Calculations on an atomically thin sheet of NbSeTe (R3m) (2L) with MS-B86bl (remark: doubtful) yield a vacuum work function of 5.23 eV. With HSE06, we obtain for Ga3AuSc4(110) (P4/mmm) (11.8 Å thick film) a vacuum work function of 4.03 eV. With r2SCAN, we obtain for the (110) surface of HfIr5Al4 (P4/mmm) (6.3 Å film) a vacuum work function of 4.85 eV. With HSE06, we obtain for Au3Sb2(010) (Ibam) (11.3 Å thick film) a vacuum work function of 4.89 eV. With r2SCAN, we obtain for NiPdPtMo(110) (P4mm) (5.7 Å thick film) a vacuum work function of 4.89 eV. Calculations on FeCr3(0001) (R-3m) (6.4 Å thick film) with PBEsol yield a vacuum work function of 4.36 eV. Calculations on a film with its surfaces parallel to the (100) planes of BiSnIn (approximately 9 Å thick) with GAM yield a vacuum work function of 3.80 eV. With HSE06, we obtain for MoZrN(100) (P4/nmm) (8.0 Å thick film) a vacuum work function of 3.12 eV. With PBEsol, we obtain for Ir3Si2(11-20) (P-3m1) (6.0 Å thick film) a vacuum work function of 5.16 eV. Calculations on a (110) film of Y3Zn2Ga (about 8 Å thick, with Sn for the outermost Ga) with LDA yield a vacuum work function of 3.98 eV. With PBEsol, we obtain for Ti4Mg2CN(11-20) (P-3m1) (7.6 Å thick film) a vacuum work function of 3.40 eV. Calculations on AlGa2Ta(100) (I4/mmm) (3.8 Å thick film) with PBEsol yield a vacuum work function of 4.21 eV. Calculations on the (110) surface of Au5CuBi4 (I4) (18.2 Å film) with HISS yield a vacuum work function of 4.45 eV. Calculations on Au2GeBi2(010) (P-1) (6.0 Å thick film) with vdW-DF3-opt1 yield a vacuum work function of 4.46 eV. With PBEsol, we obtain for Pt3Ba2(110) (Cmce) (9.7 Å thick film) a vacuum work function of 2.96 eV. Calculations on SnFe3(10-10) (P63/mmc) (9.3 Å thick film) with HSE06 (remark: doubtful) yield a vacuum work function of 4.42 eV. Calculations on MoTi2HfN4(11-20) (P-3m1) (4.4 Å thick film) with optB88-vdW yield a vacuum work function of 3.78 eV. With PBEsol, we obtain for VGe(001) (P213) (7.2 Å thick film) a vacuum work function of 4.31 eV. With PBEsol, we obtain for a film with its surfaces parallel to the (11-20) planes of AuPt2Fe (roughly 8 Å in thickness, outermost Au sites occupied by Li) a vacuum work function of 4.49 eV. With MGGAC, we obtain for RuTa2Sc(010) (Immm) (9.0 Å thick film) a vacuum work function of 4.57 eV. Calculations on the (10-10) surface of In2AlAs3 (P-3m1) (16.9 Å film) with LDA yield a vacuum work function of 4.56 eV. With N12, we obtain for Sn2CuPd(11-20) (P-3m1) (4.1 Å thick film) (remark: doubtful) a vacuum work function of 3.98 eV. With mBEEF, we obtain for the (010) surface of Ag2SiTe3 (Imm2) (6.5 Å film) a vacuum work function of 4.87 eV. Calculations on the (0001) surface of La3Co3Bi (P63/m) (10.6 Å film) with PBEsol yield a vacuum work function of 3.05 eV. Calculations on Ti2CSb(11-20) (R-3m) (9.6 Å thick film) with SCAN+rVV10 yield a vacuum work function of 4.10 eV. With r2SCAN+D3(BJ), we obtain for Zn2AgPd(110) (Fm-3m) (8.7 Å thick film) a vacuum work function of 4.72 eV. With WC, we obtain for Zn2MnN3(110) (Cmc21) (9.4 Å thick film) (remark: not the ground state) a vacuum work function of 4.17 eV. Calculations on RuCrNb2(110) (P4/mmm) (4.4 Å thick film) with r2SCAN yield a vacuum work function of 4.37 eV. Calculations on WNbTa4(101) (P4/mmm) (9.3 Å thick film) with TM yield a vacuum work function of 3.92 eV. With rMS-RPBEl, we obtain for RhZrHf4(110) (P4/mmm) (9.1 Å thick film) a vacuum work function of 3.75 eV. Calculations on AuLa2(001) (Pnma) (18.8 Å thick film) with r2SCAN yield a vacuum work function of 2.55 eV. Calculations on PtCuSb(110) (F-43m) (6.4 Å thick film) with r2SCAN (remark: doubtful) yield a vacuum work function of 4.76 eV.